Simulation summary

1. In2CO [R3m], (11-20) surface, 3.7 Å film: SevenNet-l3i5 (machine-learned potential) γ_surf 0.9 J/m^2
2. Cd3Zn2Se4Te (0 1 0) [Cm], 6.5 Å thin film: PET-MAD-S 1.6 (machine-learned potential) γ_surf 0.4 J/m^2
3. CoPd intermetallic [P-6m2], (11-20) surface plane, 5.3 Å thin film: PBEsol γ_surf 2.1 J/m^2
4. Pd (palladium) [Fm-3m], (1 1 1) surface plane, 6.8 Å thin film: PBEsol (remark: doubtful: it includes the strain energy of another functional's geometry) γ_surf 1.7 J/m^2; vs experiment: Pd (fcc, Fm-3m): mean surface energy 2.1 J/m²
5. γ-triphosphorus pentanitride (1 0 0) [Imm2], 3.9 Å thin film: PBEsol (remark: doubtful: it includes the strain energy of another functional's geometry) γ_surf 2.7 J/m^2
6. Ge2SiC3 (0 1 0) [Cm], 4.8 Å thin film: LDA (remark: doubtful: it includes the strain energy of another functional's geometry) γ_surf 1.5 J/m^2
7. 2H-silver (0001), 9.5 Å thin film: r2SCAN γ_surf 0.9 J/m^2; vs experiment: Ag (Fm-3m): mean surface energy 1.13 J/m² (solid-vapor)
8. MnP-type chromium phosphide (1 0 0), 5.3 Å thin film: PET-OMat-S (machine-learned potential) γ_surf 2.5 J/m^2